| formula | system | theory | remark | infrared intensity per cell for polarization perpendicular to the surface [km/mol] |
|---|---|---|---|---|
| alpha-cristobalite SiO2 (101) surface carrying 4.9 × 10¹⁴ single silanols/cm² | band of the bend of OH bonded to Hf and Si (one mode per cell) at the reacting site before the step O-HfBr3* + NH3 → O-HfBr2(NH2)* + HBr (earlier: HfBr4 binds at O-H and loses Br as HBr), cell area 1.6 nm² | rev-vdW-DF2 | not checked against measurements | 86 |